rev-vdW-DF2 on r2SCAN+rVV10 geometries gives the reaction Al-O + H2O → Al-OH + H-O of one molecule with one Al-O bond in Al3O3N (amorphous) (one bond picked for low TS energy, r = 1.74 Å, attacked Al coordination: 3 O + 1 N, leaving O coordination: 3 Al (117°, 126° to the bond)) (remark: not checked against measurements; a learned potential made the glass; other bonds change too; the search is unsure in glasses with a metal) a relative energy ΔE of the reactant complex (free gas + empty glass = 0) of -0.27 eV.